Simulation summary

## AlB<sub>4</sub>N<sub>5</sub> (#160)
PBEsol results
directionally averaged hole effective mass (harmonic mean): 0.977 m0
arithmetic mean of the Voigt and Reuss shear moduli: 242.1 GPa
E<sub>Hill</sub>: 581.1 GPa
second-order elastic constant C<sub>11</sub>: 694.5 GPa
second-order elastic constant C<sub>12</sub>: 140.8 GPa

## NiY2GeO6 (R-3)
PBEsol results
remark: doubtful
directionally averaged hole effective mass (harmonic mean): 1.543 m0

## K2BaSrSb2 (P-4m2)
SCAN+rVV10 results
directionally averaged hole effective mass (harmonic mean): 1.177 m0

## Br<sub>6</sub>KNaTe (#149)
MGGAC results
remark: doubtful
directionally averaged hole effective mass (harmonic mean): 3.484 m0

## KSTl (#156)
PBEsol+D3(BJ) results
directionally averaged hole effective mass (harmonic mean): 0.914 m0
arithmetic mean of the Voigt and Reuss shear moduli: 10.52 GPa
E<sub>Hill</sub>: 27.52 GPa
second-order elastic constant C<sub>11</sub>: 38.75 GPa
second-order elastic constant C<sub>12</sub>: 13.30 GPa

## Cl<sub>6</sub>LuRb<sub>3</sub> (#148)
WC results
remark: doubtful
directionally averaged hole effective mass (harmonic mean): 4.648 m0

## orthorhombic Cd2SSeTe2Zn2 (Fmm2)
TASK results
directionally averaged hole effective mass (harmonic mean): 0.328 m0

## K2HfF4Cl2 (C2/m)
HSE06 results
remark: doubtful
directionally averaged hole effective mass (harmonic mean): 4.911 m0

## NbOsSb (#216)
revTPSS results
remark: doubtful: the gap is so narrow that the bands may be inverted
directionally averaged hole effective mass (harmonic mean): 0.524 m0

## CdZn5STe3Se2 (Cm)
r2SCAN results
directionally averaged hole effective mass (harmonic mean): 0.324 m0
frequency of the highest optical mode at Γ in the computed cell: 298.8 cm-1
enthalpy of mixing ΔH<sub>mix</sub> from the Cm end members CdZn<sub>5</sub>SSe<sub>5</sub> and CdZn<sub>5</sub>STe<sub>5</sub>: 15.47 meV/atom

## CuLi<sub>2</sub>P (#216)
TASK results
directionally averaged hole effective mass (harmonic mean): 0.278 m0

## AgHg<sub>2</sub>I<sub>5</sub> (#1)
rev-vdW-DF2 results
directionally averaged hole effective mass (harmonic mean): 0.906 m0